Calculated properties

Compound, Space group, Case, Method, Remark, Result
epsilon-TaN, P-62m, +1.6% biaxial strain parallel to (0001), r²SCAN+D3(BJ)+SOC, -, "density of states within about 0.2 eV of the Fermi level 0.090 states/eV per atom; energy relative to the unstrained cell 12.70 meV/atom; mean in-plane stress, positive in tension 11.10 GPa"
LaZn2Sb, P4/mmm, -, r²SCAN+SOC, -, density of states within about 0.2 eV of the Fermi level 0.430 states/eV per atom; mean Fermi velocity 6.136 10⁵ m/s
CrB-type YCo, -, -, r²SCAN+rVV10, -, density of states within about 0.2 eV of the Fermi level 0.978 states/eV per atom; mean Fermi velocity 1.798 10⁵ m/s
Pt7Ag, Fm-3m, -, DFT-PBEsol, -, density of states within about 0.2 eV of the Fermi level 1.242 states/eV per atom; shear modulus (Hill average) 81.39 GPa; Young's modulus (Hill average) 221.6 GPa; elastic constant C11 343.9 GPa; elastic constant C12 227.1 GPa; elastic constant C44 101.7 GPa
Hg4Se3Te, R-3m, -, DFT-HSE06, doubtful, density of states within about 0.2 eV of the Fermi level 0.386 states/eV per atom
Hf3Si2, P4/mbm, "(001)-plane biaxial strain: +1%, cell clamped out of plane", revTPSS, -, density of states within about 0.2 eV of the Fermi level 0.720 states/eV per atom
Nb3B4, Immm, -, DFT (LDA), -, density of states within about 0.2 eV of the Fermi level 0.304 states/eV per atom
Fe4Ga3, I4/mmm, -, DFT-HSE06, -, density of states within about 0.2 eV of the Fermi level 0.241 states/eV per atom; spin polarisation near the Fermi level -20.00 %; largest spin moment on one atom 3.074 μB
In3Te4, R-3m, +1% biaxial strain parallel to (0001), r²SCAN+D3(BJ), -, "density of states within about 0.2 eV of the Fermi level 0.205 states/eV per atom; energy relative to the unstrained cell 1.624 meV/atom; mean in-plane stress, positive in tension 0.778 GPa"
Rh3PtAl4, Pmmm, at 3 GPa, DFT-HSE06, -, density of states within about 0.2 eV of the Fermi level 0.177 states/eV per atom
merenskyite (PdTe2), -, -, r²SCAN+D3(BJ), -, density of states within about 0.2 eV of the Fermi level 0.455 states/eV per atom; mean Fermi velocity 7.230 10⁵ m/s
Ir2CuZn, P4mm, "+1.5% strain along the [100] axis, no transverse cell relaxation", DFT (LDA), -, "density of states within about 0.2 eV of the Fermi level 0.785 states/eV per atom; mean Fermi velocity 3.505 10⁵ m/s; energy relative to the unstrained cell 3.770 meV/atom; uniaxial stress, positive in tension 6.051 GPa"